Simulation summary

Compound & Symmetry & Functional & Result \\
\hline
K2FeS2F & P-3m1 & r2SCAN meta-GGA & occupation n_3p per K atom 6.0; occupied K 3p band centre relative to the VBM -13.81 eV; occupation n_3d per Fe atom 6.1; occupied Fe 3d band centre relative to the VBM -4.38 eV; occupation n_3p per S atom 5.0; occupied S 3p band centre relative to the VBM -2.32 eV \\
CaNi & Pnma & r2SCAN meta-GGA & occupation n_3d per Ni atom 9.1; occupied Ni 3d band centre relative to E$_F$ -1.62 eV \\
monoclinic NaAgBiCl$_5$ & No. 15 & r²SCAN+rVV10 & occupation n_4d per Ag atom 9.9; occupied Ag 4d band centre relative to the VBM -1.48 eV; occupation n_6s per Bi atom 2.0; occupied Bi 6s band centre relative to the VBM -9.31 eV; occupation n_6p per Bi atom 1.8; occupation n_3p per Cl atom 5.5 \\
triclinic BiSbP & No. 2 & r²SCAN+rVV10 & occupation n_5p per Sb atom 3.1; occupied Sb 5p band centre relative to E$_F$ -3.51 eV; occupation n_3p per P atom 3.4; occupied P 3p band centre relative to E$_F$ -4.04 eV \\
monoclinic CsMnP$_4$O$_{12}$ & No. 4 & r²SCAN+U & occupation n_2p per O atom 5.0; occupied O 2p band centre relative to the VBM -3.53 eV \\
EuSnI4 & P2/m & r²SCAN+rVV10 & occupation n_5p per I atom 5.2; occupied I 5p band centre relative to the VBM -3.78 eV \\
trigonal KBa$_2$RhH$_8$ & No. 164 & r2SCAN meta-GGA & occupation n_3p per K atom 6.0; occupied K 3p band centre relative to the VBM -14.59 eV; occupation n_5p per Ba atom 6.0; occupied Ba 5p band centre relative to the VBM -12.78 eV; occupation n_4d per Rh atom 8.3; occupied Rh 4d band centre relative to the VBM -2.71 eV \\
rhombohedral Ca$_2$Au$_{15}$In$_2$ & No. 166 & r2SCAN meta-GGA & occupation n_5d per Au atom 9.8; occupied Au 5d band centre relative to E$_F$ -4.54 eV; occupation n_5s per In atom 1.5; occupied In 5s band centre relative to E$_F$ -5.29 eV; occupation n_5p per In atom 2.3; occupied In 5p band centre relative to E$_F$ -3.69 eV \\
tetragonal Mg$_5$Au$_3$ & No. 140 & r2SCAN meta-GGA & occupation n_5d per Au atom 9.8; occupied Au 5d band centre relative to E$_F$ -5.12 eV \\
In2Sn & Fm-3m & r2SCAN meta-GGA & occupation n_5p per Sn atom 2.7; occupied Sn 5p band centre relative to E$_F$ -3.34 eV \\
trigonal ordered Hf$_{0.75}$Ti$_{0.25}$As$_{0.5}$P$_{0.5}$ & No. 156 & r2SCAN meta-GGA & occupation n_5d per Hf atom 3.1; occupation n_3d per Ti atom 3.0; occupied Ti 3d band centre relative to E$_F$ -2.53 eV; occupation n_4s per As atom 1.5; occupied As 4s band centre relative to E$_F$ -11.55 eV; occupation n_4p per As atom 3.8 \\
MnRh2 & Pnma & r2SCAN meta-GGA & occupation n_3d per Mn atom 5.5; occupied Mn 3d band centre relative to E$_F$ -3.00 eV; occupation n_4d per Rh atom 8.3; occupied Rh 4d band centre relative to E$_F$ -2.84 eV \\
C9H13NO10 & P-1 & r²SCAN+rVV10 & occupation n_2p per N atom 3.5; occupied N 2p band centre relative to the VBM -6.56 eV \\
tetragonal NbGa$_2$Al & No. 139 & r2SCAN meta-GGA & occupation n_3p per Al atom 1.8; occupied Al 3p band centre relative to E$_F$ -4.73 eV \\
K3LuSb2O6 & P-3m1 & r2SCAN meta-GGA & occupation n_5s per Sb atom 1.3; occupied Sb 5s band centre relative to the VBM -6.54 eV; occupation n_5p per Sb atom 1.8; occupied Sb 5p band centre relative to the VBM -3.23 eV; occupation n_2p per O atom 5.1; occupied O 2p band centre relative to the VBM -2.22 eV \\
Mn7F18 & P-1 & r²SCAN+U & occupation n_3d per Mn atom 4.9; occupied Mn 3d band centre relative to the VBM -3.55 eV; occupation n_2p per F atom 5.7; occupied F 2p band centre relative to the VBM -4.77 eV \\
orthorhombic Hf$_3$Cu$_4$Ge$_4$ & No. 71 & r2SCAN meta-GGA & occupation n_5d per Hf atom 3.2; occupied Hf 5d band centre relative to E$_F$ -3.09 eV; occupation n_3d per Cu atom 9.7; occupied Cu 3d band centre relative to E$_F$ -4.23 eV; occupation n_4s per Ge atom 1.3; occupied Ge 4s band centre relative to E$_F$ -10.10 eV \\
monoclinic LaMn$_3$Si$_2$ & No. 12 & r2SCAN meta-GGA & occupation n_3p per Si atom 3.3; occupied Si 3p band centre relative to E$_F$ -3.09 eV \\
CaB4 & P4/mbm & r2SCAN meta-GGA & occupation n_2p per B atom 2.6; occupied B 2p band centre relative to E$_F$ -4.43 eV \\
K2TlAs & P21/m & r²SCAN+rVV10 & occupation n_3p per K atom 6.0; occupied K 3p band centre relative to the VBM -14.77 eV; occupation n_6s per Tl atom 1.6; occupied Tl 6s band centre relative to the VBM -5.88 eV; occupation n_6p per Tl atom 1.8; occupation n_4s per As atom 1.7 \\
cubic Cs$_2$SrMnCl$_6$ & No. 225 & r²SCAN+U+rVV10 & occupation n_5p per Cs atom 6.0; occupied Cs 5p band centre relative to the VBM -6.62 eV; occupation n_3d per Mn atom 5.2; occupied Mn 3d band centre relative to the VBM -2.39 eV; occupation n_3p per Cl atom 5.8; occupied Cl 3p band centre relative to the VBM -1.75 eV \\
trigonal LiAcPt$_2$Ge$_2$ & No. 164 & r2SCAN meta-GGA & occupation n_6d per Ac atom 2.1; occupied Ac 6d band centre relative to E$_F$ -2.89 eV; occupation n_5f per Ac atom 0.4; occupied Ac 5f band centre relative to E$_F$ -3.08 eV; occupation n_5d per Pt atom 9.0; occupied Pt 5d band centre relative to E$_F$ -3.63 eV \\
Ti4Zn5Ga2 & P2/m & r2SCAN meta-GGA & occupation n_3d per Ti atom 3.1; occupied Ti 3d band centre relative to E$_F$ -1.43 eV; occupation n_3d per Zn atom 9.9; occupied Zn 3d band centre relative to E$_F$ -7.35 eV; occupation n_4s per Ga atom 1.2; occupied Ga 4s band centre relative to E$_F$ -7.11 eV \\
AuCa$_{6}$N$_{3}$Br$_{2}$ & P$\bar{3}$m1 & r2SCAN meta-GGA & occupation n_5d per Au atom 9.9; occupied Au 5d band centre relative to the VBM -3.22 eV; occupation n_2p per N atom 4.9; occupied N 2p band centre relative to the VBM -0.38 eV; occupation n_4p per Br atom 5.7; occupied Br 4p band centre relative to the VBM -3.90 eV \\